DFT results

Crystal, Symmetry, Method, Volume per atom [A^3/atom]
NiB₃₁N₃₂, "C2, No. 5", r²SCAN+rVV10, 9.0